Computed values

cubic RhAl (Pm-3m, No. 221), Ni randomly substituted for Rh, 24% of Rh sites, equivalent to 11.8 per 100 total lattice sites by GGA-PBEsol -> shortest distance from Ni to the nearest Ni 2.94 Å, shortest distance from Ni to the nearest Rh 2.88 Å, shortest distance from Ni to the nearest Al 2.47 Å, shortest distance from Rh to the nearest Rh 2.90 Å, shortest distance from Rh to the nearest Al 2.52 Å, shortest distance from Al to the nearest Al 2.73 Å